DFT results

Calculations on La$_\text{Al}$-Hf$_\text{Al}$ in sapphire (Al$_2$O$_3$) (global-minimum configuration found for each charge state) with HSE06 hybrid DFT (remark: not checked against measurements) yield a V$_{rel}$ (q = -1, E$_F$ = VBM) of 33.5 Å³ and a defect relaxation volume in charge state -1 at E$_F$ = E$_{CBM}$ of 25.2 Å³.
With DD-r²SCAN, we obtain for Sc on Si's site next to interstitial O in 4H-SiC in P63mc (in its lowest form at each charge) (remark: the spin is unsure; not checked against measurements) a V$_{rel}$ (q = +1, E$_F$ = VBM) of 17.8 Å³, a defect relaxation volume in charge state +1 at E$_F$ = E$_{CBM}$ of 18.2 Å³, a strain derivative of the defect formation energy, dE_f/dε, for biaxial tension in the (001) plane, q = +1, E$_F$ at the VBM of -704 meV/%, a strain sensitivity of the defect formation energy under [100] uniaxial tensile stress, signed minimum over orientations (q = +1, Fermi level at VBM) of -333 meV/% and an upper limit over orientations of the formation energy vs. tensile strain slope, uniaxial stress along [100], charge +1, Fermi energy at the valence band edge of -182 meV/%.
With DD-r²SCAN, we obtain for Fe on Ga's site next to interstitial F in wurtzite GaN in P63mc (in its lowest form at each charge) (remark: not checked against measurements) a V$_{rel}$ (q = -1, E$_F$ = VBM) of 9.3 Å³, a defect relaxation volume in charge state -1 at E$_F$ = E$_{CBM}$ of 3.3 Å³, a strain derivative of the defect formation energy, dE_f/dε, for biaxial tension in the (001) plane, q = -1, E$_F$ at the VBM of -158 meV/%, a strain sensitivity of the defect formation energy under [100] uniaxial tensile stress, signed minimum over orientations (q = -1, Fermi level at VBM) of -54 meV/% and an upper limit over orientations of the formation energy vs. tensile strain slope, uniaxial stress along [100], charge -1, Fermi energy at the valence band edge of -51 meV/%.
Calculations on S$_\text{N}$-Ga$_\text{Al}$ in AlN (global-minimum configuration found for each charge state) with HSE06 hybrid DFT (remark: not checked against measurements) yield a V$_{rel}$ (q = -1, E$_F$ = VBM) of 20.0 Å³, a defect relaxation volume in charge state -1 at E$_F$ = E$_{CBM}$ of 13.0 Å³, a strain derivative of the defect formation energy, dE_f/dε, for biaxial tension in the (001) plane, q = -1, E$_F$ at the VBM of -424 meV/%, a strain sensitivity of the defect formation energy under [100] uniaxial tensile stress, signed minimum over orientations (q = -1, Fermi level at VBM) of -152 meV/% and an upper limit over orientations of the formation energy vs. tensile strain slope, uniaxial stress along [100], charge -1, Fermi energy at the valence band edge of -149 meV/%.